Computed values

| compound | case | method | remark | result |
|---|---|---|---|---|
| baddeleyite-type HfO₂ | magnesium-zirconium pair (Mg_Hf–Zr_Hf), charge -1, spin 1/2, about C1 symmetry, nucleus: Mg with 6 O at 2.02 to 2.24 Å, part of the defect, 2.17 Å from the atom with the most spin | r²SCAN on HSE06 geometries | this charge is never the stable one | ²⁵Mg nuclear quadrupole coupling constant 4.39 MHz; site spin magnetisation (Voronoi-cell integration) -0.004 electrons |
| the reaction Hf(CH3O)(MeCp)2(CH2)* → Hf(CH3O)(MeCp)2* + CH2* on Si-terminated HfSi(210) (axes b < c < a) | - | harmonic transition-state theory on rev-vdW-DF2 | this method missed its lab check on barriers | log10 of the forward rate coefficient in s⁻¹ at 200 °C 1.7; log10 of the forward rate coefficient in s⁻¹ at 300 °C 3.7; log10 of the forward rate coefficient in s⁻¹ at 400 °C 5.1; base-10 logarithm of the per-site reverse rate constant in s⁻¹ at 300 °C and unit coverages 2.4 |